At the PBE+U level, Eu5Sb2Si2 in Cmce, #64 shows a length of lattice vector a of 16.49 angstrom, a b-axis length of 8.432 angstrom and a c-axis length of 8.382 angstrom.